DFT results

Crystal	Space group	Theory	B0 [GPa]
Sc4PtZn2Ga	R-3m	DFT (r2SCAN)	98
Sr2La2O5	Cmce, #64	DFT (r2SCAN)	109